DFT results

Crystal & Case & Method & Remark & Result \\
\hline
Si-H/NH-terminated β-Si$_{3}$N$_{4}$(0001) (6.0 and 6.0 nm⁻², respectively) & reaction N-H* + RuCp2 → N-Ru(C5H5)* + CpH (RuCp2 = bis(cyclopentadienyl)ruthenium), 1.50 nm² cell, gas at 10 Pa & transition-state theory on optB88-vdW//r2SCAN+rVV10 & r2SCAN+rVV10 missed its lab check on sticking probabilities; other bonds change too; with estimated vibrations & log10(net TOF / s⁻¹) at 150 °C, without competing reactions -26.4; log10(net TOF / s⁻¹) at 250 °C, without competing reactions -21.4; log10(net TOF / s⁻¹) at 350 °C, without competing reactions -17.9; log10(net TOF / s⁻¹) at 450 °C, without competing reactions -15.4 \\
copper native-oxide model Cu$_{2}$O(100) (5.6 bridging OH nm⁻²) with the O-MoO$_{2}$Br* formed by O-H* + MoO$_{2}$Br$_{2}$ → O-MoO$_{2}$Br* + HBr & reaction MoO2Br* + H2 → MoHO2* + HBr, 1.43 nm² cell, gas at 10 Pa & transition-state theory on HSE06-D3(BJ)//r2SCAN+rVV10 & not checked against measurements & log10(net TOF / s⁻¹) at 150 °C, without competing reactions -14.3; log10(net TOF / s⁻¹) at 250 °C, without competing reactions -11.1; log10(net TOF / s⁻¹) at 350 °C, without competing reactions -8.9; log10(net TOF / s⁻¹) at 450 °C, without competing reactions -7.3 \\
clean (100) surface of TiN & reaction [C4H10Si]H* + Ru(EtCp)2 → [C4H10Si]Ru(EtCp)* + EtCpH (Ru(EtCp)2 = bis(ethylcyclopentadienyl)ruthenium) at a full inhibitor layer of butylsilane (bound by SiH3(nBu) → SiC4H11* + ½ H2; 5.6 per nm²), 1.78 nm² cell, gas at 10 Pa & transition-state theory on rev-vdW-DF2//r2SCAN+rVV10 & not checked against measurements; from a constrained structure, not a true saddle; other bonds change too; the final products' energy is unknown; with estimated vibrations & log10(net TOF / s⁻¹) at 150 °C, without competing reactions -88.1; log10(net TOF / s⁻¹) at 250 °C, without competing reactions -71.4; log10(net TOF / s⁻¹) at 350 °C, without competing reactions -60.1 \\
bare W(110) surface & reaction MoF6 → MoF5* + F* at a full inhibitor layer of (dimethylamino)trimethylsilane (bound by SiMe3(NMe2) → SiC5H14N* + ½ H2; 2.0 per nm²), 1.48 nm² cell, gas at 10 Pa & transition-state theory on rev-vdW-DF2//r2SCAN+rVV10 & not checked against measurements; an unconfirmed saddle; the inhibitors move aside, over an unknown barrier; with estimated vibrations & log10(net TOF / s⁻¹) at 250 °C, without competing reactions 4.2; log10(net TOF / s⁻¹) at 400 °C, without competing reactions 4.1; log10(net TOF / s⁻¹) at 550 °C, without competing reactions 4.1 \\
a-HfO$_{2}$ with a surface OH coverage of 6.7 per nm² & reaction O-H* + Hf(NMe2)4 → O-Hf(NMe2)3* + HNMe2 (Hf(NMe2)4 = tetrakis(dimethylamido)hafnium) at a full inhibitor layer of butyl(dimethylamino)dimethylsilane (bound by SiMe2(nBu)(NMe2) + H* → SiC6H15* + C2H7N; 2.5 per nm²), less one molecule per cell,, 1.19 nm² cell, gas at 10 Pa & transition-state theory on optB88-vdW//r2SCAN+rVV10 & not checked against measurements; one patch of a glass that a learned potential made; with estimated vibrations & log10(net TOF / s⁻¹) at 150 °C, without competing reactions 2.0; log10(net TOF / s⁻¹) at 250 °C, without competing reactions 0.3; log10(net TOF / s⁻¹) at 350 °C, without competing reactions -0.8 \\
a-SiO$_{2}$ with a surface OH coverage of 4.1 per nm² & reaction O-H* + Y(MeCp)3 → O-Y(MeCp)2* + MeCpH (Y(MeCp)3 = tris(methylcyclopentadienyl)yttrium) at a full inhibitor layer of (dimethylamino)trimethylsilane (bound by SiMe3(NMe2) + H* → SiC3H9* + C2H7N; 2.8 per nm²), less one molecule per cell,, 1.45 nm² cell, gas at 10 Pa & transition-state theory on optB88-vdW//r2SCAN+rVV10 & not checked against measurements; one patch of a glass that a learned potential made; the slab has a lower form; with estimated vibrations & log10(net TOF / s⁻¹) at 150 °C, without competing reactions 1.8; log10(net TOF / s⁻¹) at 250 °C, without competing reactions 1.0; log10(net TOF / s⁻¹) at 350 °C, without competing reactions 0.3 \\
amorphous MoO3 with 4.1 OH per nm² (a model of molybdenum's native oxide) & reaction MoCl5 → MoCl4* + Cl* at a full inhibitor layer of bis(dimethylamino)dimethylsilane (bound by SiMe2(NMe2)2 + H* → SiC4H12N* + C2H7N; 2.0 per nm²), less one molecule per cell,, 1.46 nm² cell, gas at 10 Pa & transition-state theory on HSE06-D3(BJ)//r2SCAN+rVV10 & not checked against measurements; a surface atom is drawn up, over an unknown barrier; its electronic state is in doubt; one patch of a glass that a learned potential made; the product can fall back, so it assumes a further step that takes 1 s; the reference layer relaxed to a lower form; the top may be a constrained point on the way into the layer; with estimated vibrations & log10(net TOF / s⁻¹) at 250 °C, without competing reactions -5.3; log10(net TOF / s⁻¹) at 400 °C, without competing reactions -6.9; log10(net TOF / s⁻¹) at 550 °C, without competing reactions -8.1 \\
bare Ru(0001) surface & reaction C4H11OSi* → CH2* + C3H9OSi* at a full inhibitor layer of methoxytrimethylsilane (bound by SiMe3(OMe) → SiC4H11O* + ½ H2; 2.5 per nm²), 1.57 nm² cell & transition-state theory on optB88-vdW//r2SCAN+rVV10 & r2SCAN+rVV10 missed its lab check on layers' densities and losses; an unconfirmed saddle; faster ways of decomposing weren't searched; some of the layer's molecules broke further as it was packed; the product can fall back, so it assumes a further step that takes 1 s; the products may lie far above their lowest places; with estimated vibrations & log10(net TOF / s⁻¹) at 150 °C, without competing reactions 5.4; log10(net TOF / s⁻¹) at 250 °C, without competing reactions 4.4; log10(net TOF / s⁻¹) at 350 °C, without competing reactions 3.7; log10(net TOF / s⁻¹) at 450 °C, without competing reactions 3.1 \\